Computed values

Co₆NiPt (No. 225), (111)-oriented surface
functional: r2SCAN
E_surf: 2.13 J m-2

BaCu₂O₂ (No. 141), (101)-oriented surface
functional: r2SCAN
E_surf: 0.84 J m-2

Cu₂GeSb₂S₆ (No. 112), (112)-oriented surface
functional: r2SCAN+rVV10
remark: may be polar
E_surf: 0.49 J m-2

WMn₅Al₂ (No. 123), (110)-oriented surface
functional: r2SCAN
E_surf: 2.09 J m-2

W₄Tc (No. 131), (100)-oriented surface
functional: r2SCAN
E_surf: 3.41 J m-2

LaO(O₂) (No. 63), (041)-oriented surface
functional: r2SCAN
E_surf: 0.73 J m-2

HfNbMn3Ga (P63mc), (10-13) surface
functional: r2SCAN
E_surf: 2.18 J m-2

NbV₂Ga (No. 225), (100)-oriented surface
functional: r2SCAN
remark: may be polar
E_surf: 2.56 J m-2

MoBO₃ (No. 167), (101̄4)-oriented surface
functional: r2SCAN+U
E_surf: 1.25 J m-2

Li₄Mn₃Cr(PO₄)₄ (No. 6), (010)-oriented surface
functional: r2SCAN
E_surf: 0.72 J m-2

SnGe7P16 (P2/m), (100) surface, another cut
functional: r2SCAN
E_surf: 0.05 J m-2

Nb₆BiSb (No. 69), (311)-oriented surface
functional: r2SCAN
E_surf: 1.27 J m-2